DFT results

According to r²SCAN, In3Ag5O4 (space group P2) has an average Ag-site bond length (2 nearest neighbors) of 2.094 Å.
At the LDA level, trigonal Hg6SSe2Te3 (space group #156) (remark: doubtful: it includes the strain energy of another functional's geometry) shows an enthalpy of formation of -0.16 eV atom⁻¹.
At the GGA-PBE level, tetragonal ordered Ga0.75Al0.25 (space group #139) (at 16 GPa) shows a minimum optical phonon frequency ω_min at the Γ point (imaginary modes negative) of 117.8 1/cm.
At the GGA-PBEsol level, ζ-CrZn13 shows a crystallographic density Dx of 7.535 g/cc, a nearest-neighbor distance averaged over all atoms of 2.542 Å, a lattice parameter a of 10.46 Å, a lattice constant b of 7.587 Å, a c of 5.103 Å and a β (conventional cell) of 101.0 degrees.
According to r2SCAN+rVV10, trigonal Bi7AsSe4 (space group #156) has a computed band gap of 0.00 eV.
At the GW (G₀W₀@PBE) level, trigonal GaB2N2P (space group #156) shows a computed smallest valence-to-conduction band gap at the same k-point of 1.919 eV.
At the PBE+U level, monoclinic MnV2O6 (space group #12) shows a total magnetic moment per atom of 0.56 μB/atom.
According to GGA-PBEsol, monoclinic Mg2CdZnO4 (space group #6) (+1% biaxial strain in the (001) plane) has a cell volume per atom of 13.0 Å³/atom.